{"formula": "Si(001)-2×1 with adsorbed H on all spectator sites", "case": "band of the symmetric Si-B stretch of BH2 bonded to two Si (one mode per cell) at the reacting site after the step B2H6(g) → BH3* + BH3(g) (at the two atoms of one dimer (bare Si and bare Si)), 2.4 nm² cell", "xc": "PBEsol", "remark": "the product may have lower forms", "harmonic wavenumber [cm-1]": 586}
{"formula": "interstitial H near the interface of SiO2 on relaxed Si0.25Ge0.75(001)", "case": "2.8 Å into the amorphous SiO2 from interface 2, bonded to 1 Ge at charge +1, bonded to 1 H at charge -1", "xc": "HSE06", "remark": "one site in one model; the defect moves or rebonds away from this site; this method missed its lab check", "transition level above valence band of Si0.25Ge0.75 (0/-1) [eV]": 0.26, "transition level below conduction band of Si0.25Ge0.75 (0/-1) [eV]": 0.57, "transition level above valence band of amorphous SiO2 (0/-1) [eV]": 4.65, "transition level below conduction band of amorphous SiO2 (0/-1) [eV]": 2.83}
{"formula": "single F atom inserted into amorphous WN", "case": "mean over cells, without zero-point energy", "xc": "r2SCAN", "remark": "not checked against measurements; a cell of the glass isn't fully settled; the settled glass's own saddles weren't calculated, which makes the barrier unsure; a most stable site has a host atom moved to another place, and a lower one may have been missed; for H in metallic glasses such barriers are mostly above the measured ones; a learned potential made the glass", "activation energy of diffusion [eV]": 2.83}
{"formula": "amorphous In-Ga-O with In:Ga = 3:1", "case": "O atom (bonded to 2 In and 2 Ga; to 1 In and 2 Ga without the defect; 2.47 Å from the defect) at interstitial H (charge -1; as H on metal; nearest metals Ga at 1.7 Å, In at 2.0 Å, Ga at 2.6 Å, In at 3.6 Å and Ga at 3.7 Å)", "xc": "r2SCAN", "remark": "such values missed their lab check; a learned potential made the glass; usually not the lowest form at this charge", "quadrupole coupling C_Q of ¹⁷O [MHz]": 2.97, "field-gradient asymmetry η": 0.64}
{"formula": "clean (0001) surface of β-Si₃N₄", "case": "C atom (bonded to O and Co, and to N of the surface; one of 2 alike) of intact adsorbed CoCp(CO)2, coverage 0.67 per nm²", "xc": "HSE06 ΔSCF on r2SCAN+rVV10 geometries", "remark": "its lab check passed, but had no case like this; the surface is metastable, as it has a lower form; less sure, as electrons probably drifted into a level that the hole pulls down", "core-level C 1s binding energy (from the vacuum level of the adsorbate-free surface, calibrated to one measured line) [eV]": 293.12}
{"formula": "PtCoO₂", "sg": "R3̄m, #166", "case": "delafossite structure, in shear on (0001) along [0-110], other stresses relaxed", "xc": "PBEsol", "remark": "not checked against measurements", "engineering shear strain at the peak stress [%]": 35}
{"formula": "[Mo(C₄H₄O₆)(H₂O)₃]⁺(aq)", "case": "octahedral, quartet, ligand bound by 1 alcohol OH and 2 carboxyl O, protonated at alcohol O and coordinated alcohol O; ligand, in any protonation state: L-tartrate", "xc": "ωB97M-V/SMD//B3LYP-D4 with 12 explicit outer waters", "total intrinsic atomic orbital charge on the outer waters [e]": 0.41}
{"formula": "Al2O3 on cation-terminated In0.5Ga0.5As(001)", "case": "Al atom (bonded to 4 O at 1.75 to 1.80 Å; 2.0 Å from the defect's centre; 3.4 Å into the amorphous Al2O3 from the interface) at an O vacancy (charge +2; 1.7 Å into the amorphous Al2O3 from the interface) in a stack", "xc": "HSE06 ΔSCF", "remark": "atoms' shifts narrowly missed their lab check; one small model of the interface; the alloy is an ordered stand-in; the frozen core made Al's shifts 12% off in test molecules", "core-level Al 2p binding-energy shift (relative to the mean line inside the amorphous Al2O3 without the defect) [eV]": 1.05}